Simulation summary

At the DFT (r2SCAN) level, the Cu 2p core level of orthorhombic SrCuO2 (reference: copper, in space group 225) (remark: Divalent Cu's line probably comes out about 2 eV too low, so even the shift's sign may be wrong) shows a VBM-referenced binding energy (BE) of 931.77 eV, a BE shift of -0.93 eV and a final-state contribution to the CLS of -0.98 eV.
According to r²SCAN+rVV10, La6Au2NS (space group P21/c) has an EFG V_zz (Au) of 16.2 ×10²¹ V/m², an asymmetry parameter of the electric field gradient at Au of 0.46, an absolute value of eQV_zz/h at the gold nucleus of 214 MHz and a frequency of the uppermost Au NQR line of 111 MHz.
At the r²SCAN+rVV10 with HSE06 band edges level, BaTiSi3O9(0001) [P-6c2] deposited on Bi2Te2Se(0001) [R-3m] (remark: this method missed its lab check) shows a barrier height for electrons going from the substrate to the film of 2.17 eV.
At the r²SCAN with HSE06 band edges level, hydrogen at an interstitial site in BaTi2F10 (space group C2/c) shows a donor ionization energy (+/0) of 0.93 eV.
According to DFT (r2SCAN), LaScTiIr2 (space group I-4m2) has an EFG V_zz (Ir) of -29.9 ×10²¹ V/m², an asymmetry parameter of the electric field gradient at Ir of 0.24, an absolute value of eQV_zz/h at the iridium nucleus of 590 MHz and a frequency of the uppermost Ir NQR line of 298 MHz.
According to r²SCAN + spin-orbit coupling, Mn2Co3Ge (space group P-3m1) has a magnetocrystalline anisotropy constant of -0.061 MJ/m³ and a MAE of -0.0053 meV per magnetic atom.
According to r²SCAN+rVV10, Y6PtBi2 (space group P-62m) has an EFG V_zz (Pt) of 28.0 ×10²¹ V/m² and an asymmetry parameter of the electric field gradient at Pt of 0.00.
At the r²SCAN+rVV10 level, Ba4AuSbI2 (space group P2/m) shows a NN Ba–Au separation of 3.31 Å, a NN Ba–Sb separation of 3.39 Å and a NN Ba–I separation of 3.63 Å.
According to DFT (r2SCAN), La2PtSn4 (space group Amm2) has an EFG V_zz (Pt) of -3.33 ×10²¹ V/m² and an asymmetry parameter of the electric field gradient at Pt of 0.36.
At the r²SCAN+rVV10 level, Bi-IV (space group Cmce) shows a lowest plasmon frequency of 14.31 eV and a spectral width of the hyperbolic regime of 0.00 eV.
According to DFT (r2SCAN), strontium metaborate (space group Pbcn) (T = 300 K) has a frequency ω at which the normalized cumulative κ_L of 100 nm grains reaches 50% of 213 cm^-1.
According to DFT (r2SCAN), La4NiGa (space group P21/m) has an EFG V_zz (Ni) of 6.28 ×10²¹ V/m², an asymmetry parameter of the electric field gradient at Ni of 0.06, an absolute value of eQV_zz/h at the nickel nucleus of 24.6 MHz, a frequency of the uppermost Ni NQR line of 12.3 MHz, an EFG V_zz (Ga) of -4.07 ×10²¹ V/m² and an asymmetry parameter of the electric field gradient at Ga of 0.51.
At the r²SCAN + spin-orbit coupling level, CoRhIrPt (space group P4mm) shows an Ir orbital moment for magnetization along the a axis of -0.001 Bohr magnetons and a Pt orbital moment for magnetization along the a axis of 0.075 Bohr magnetons.
According to r²SCAN with HSE06 band edges, Gd on Bi's site in AgBiCr2O8 (space group I-4) (in equilibrium with the phases into which the crystal would decompose) (remark: further charges may be stable; By its imaginary polar vibration the perfect crystal would distort at 0 K, and these numbers are for the undistorted form) has a defect formation energy at the valence band maximum (q = 0) of 0.09 eV.
At the DFT (r2SCAN) level, AuGeTe (space group Pca21) shows an EFG V_zz (Au) of 4.04 ×10²¹ V/m², an asymmetry parameter of the electric field gradient at Au of 0.79, an absolute value of eQV_zz/h at the gold nucleus of 53.4 MHz and a frequency of the uppermost Au NQR line of 29.4 MHz.
According to DFT (r2SCAN), Mn2NiPd9 (space group P4/mmm) has a spin polarization at the Fermi level of -45 %.
According to DFT (r2SCAN), ScFeIr (space group Imma) has an EFG V_zz (Ir) of -26.8 ×10²¹ V/m², an asymmetry parameter of the electric field gradient at Ir of 0.34, an absolute value of eQV_zz/h at the iridium nucleus of 529 MHz and a frequency of the uppermost Ir NQR line of 269 MHz.
At the HSE06 + spin-orbit coupling level, electrons as charge carriers in PbBi4Te7 (space group P-3m1) shows a maximum power factor per unit relaxation time (PF/τ) for Seebeck magnitudes ≥ 100 μV/K at 600 K of 6.3 ×10¹⁰ W/(m K² s).
At the r²SCAN + spin-orbit coupling level, Ti4MnPt5 (space group Pmmm) shows a Mn orbital moment for magnetization along the a axis of 0.032 Bohr magnetons and a Mn orbital moment for magnetization along the b axis of 0.026 Bohr magnetons.
At the r²SCAN+rVV10 level, I41md NbAs(001) on F-43m TiNiSn(110) (remark: this method failed a lab check: work of separation) shows an interface separation energy of 1.95 J/m^2.
According to HSE06 + spin-orbit coupling, electrons as charge carriers in half-Heusler TiPtGe (space group F-43m) has a thermopower at 600 K for a doping level of 1e+18 cm⁻³ of -774 μV K⁻¹, a thermopower at 600 K for a doping level of 1e+19 cm⁻³ of -576 μV K⁻¹, a thermopower at 600 K for a doping level of 1e+20 cm⁻³ of -379 μV K⁻¹ and a thermopower at 600 K for a doping level of 1e+21 cm⁻³ of -193 μV K⁻¹.
According to r²SCAN with HSE06 band edges, a gadolinium-on-strontium substitution in Sr2GaGeN (space group P21/m) (Wyck. 2e, frac. coords 0.2 0.25 0.97, defect's lowest-energy growth limit) (remark: further charges may be stable) has a defect formation energy at the valence band maximum (q = +1) of 0.40 eV and a defect formation energy at the valence band maximum (q = 0) of 0.87 eV.
At the DFT (r2SCAN) level, Au-197 Moessbauer spectrometry of Y3Au2Sn4 (space group C2/m) shows an electric quadrupole splitting at the gold nucleus of 1.93 mm/s, an EFG V_zz (Au) of 17.9 ×10²¹ V/m² and an asymmetry parameter of the electric field gradient at Au of 0.31.
According to r²SCAN + spin-orbit coupling, Zr2Co2Pd (space group P4/mbm) has a magnetocrystalline anisotropy constant of -0.25 MJ/m³ and a MAE of -0.061 meV per magnetic atom.
At the r²SCAN with HSE06 band edges level, a lanthanum-on-barium substitution in barium titanate (space group C2221) (4b position, fractional coordinates 0, 0.0, 0.25, optimal growth conditions for forming the defect) (remark: further charges may be stable) shows a formation energy (E_F = E_g/2) of -1.07 eV.
At the DFT (r2SCAN) level, VRh on InGaP2(001) shows an interfacial energy per unit area (γ_int) of 0.20 J/m^2.
According to r²SCAN+rVV10, FeVSe2 (space group P-4m2) has a r.m.s. amplitude of thermal vibration of Fe along the c-axis at T = 298 K of 0.119 Å, a root mean square atomic displacement (Fe, ⊥ c, 298 K) of 0.087 Å, a r.m.s. amplitude of thermal vibration of V along the c-axis at T = 298 K of 0.112 Å, a root mean square atomic displacement (V, ⊥ c, 298 K) of 0.087 Å, a r.m.s. amplitude of thermal vibration of Se along the c-axis at T = 298 K of 0.109 Å and a root mean square atomic displacement (Se, ⊥ c, 298 K) of 0.100 Å.
At the DFT (r2SCAN) level, cuprorivaite (Egyptian blue) (T = 300 K) shows a frequency ω at which the normalized cumulative κ_L of 100 nm grains reaches 50% of 109 cm^-1 and a frequency ω at which the normalized cumulative κ_L of 100 nm grains reaches 90% of 399 cm^-1.
According to r²SCAN+rVV10, Cu2IrCl8 (space group P-1) has a volume magnetization μ_0M of 0.15 T and a spin polarization at the Fermi level of -100 %.
At the r²SCAN+rVV10 level, Rb2Na2HgAs2 (space group R-3m) shows an EFG V_zz (Hg) of -69.3 ×10²¹ V/m², an asymmetry parameter of the electric field gradient at Hg of 0.00, an absolute value of eQV_zz/h at the mercury nucleus of 649 MHz and a frequency of the uppermost Hg NQR line of 324 MHz.
According to r²SCAN+rVV10, melt-quenched amorphous Se-Te-As (34 at.% Te and 14 at.% As, balance Se) has a formation energy E_f of 0.050 eV per atom.
At the r²SCAN with HSE06 band edges level, As on P's site in MnP4 (space group Cc) (site 4a at 0.2 0.25 0.44) shows an unpaired-electron count n_unp at a net charge of -2 of 2.